formula & space group & case & method & remark & result \\
\hline
alpha-quartz silica & - & Ge-Zr pair ($\mathrm{Ge_{Si}}$–$\mathrm{Zr_{Si}}$), charge -1, spin 1/2, about C1 symmetry, nucleus: O with 2 Si at 1.61 to 1.62 Å, 3.2 Å from the atom with the most spin & PBEsol on HSE06 geometries & a lower, rearranged state exists & isotropic ¹⁷O hyperfine coupling a -10.3 MHz; axial ¹⁷O hyperfine coupling b (A∥ = a + 2b) -1.06 MHz; quadrupole coupling eQVzz/h of ¹⁷O -5.44 MHz; net spin on the atom (in its Voronoi cell) 0.017 electrons \\
α-Al2O3 & R-3c & C on O's site next to interstitial Cu, charge 0, spin 1/2, about C1 symmetry, nucleus: O with 4 Al at 1.88 to 2.12 Å and 1 Cu at 2.06 Å, 2.06 Å from the atom with the most spin & r2SCAN on HSE06 geometries & in a test radical the isotropic part was over 25% off the all-electron value & isotropic ¹⁷O hyperfine coupling a -37.7 MHz; axial ¹⁷O hyperfine coupling b (A∥ = a + 2b) -8.33 MHz \\
HfZrO4 & Pc & La on Hf's site next to Sc on Hf's site, polar orthorhombic phase, Hf and Zr in alternate (001) planes, charge -1, spin 1/2, about C1 symmetry, nucleus: O with 1 O at 2.08 Å, 1 Zr at 2.09 Å, 1 Sc at 2.10 Å and 1 La at 2.31 Å, with the most spin & DD-PBE0 on HSE06 geometries & this charge is never the stable one & isotropic ¹⁷O hyperfine coupling a -59.8 MHz; axial ¹⁷O hyperfine coupling b (A∥ = a + 2b) -85.0 MHz; quadrupole coupling eQVzz/h of ¹⁷O -8.90 MHz; net spin on the atom (in its Voronoi cell) 0.522 electrons \\
monoclinic gallium(III) oxide & - & S-vacancy pair ($\mathrm{S_{O}}$–$\mathrm{V_{O}}$), charge +1, spin 1/2, on the O site with 3 Ga at a mean 1.91 Å and the O site with 3 Ga at a mean 1.91 Å, about C1 symmetry, nucleus: O with 4 Ga at 1.92 to 2.08 Å, 4.23 Å from the atom with the most spin & r2SCAN on HSE06 geometries & this charge is never the stable one; in a test radical the isotropic part was over 25% off the all-electron value & isotropic ¹⁷O hyperfine coupling a -30.7 MHz; axial ¹⁷O hyperfine coupling b (A∥ = a + 2b) -3.41 MHz \\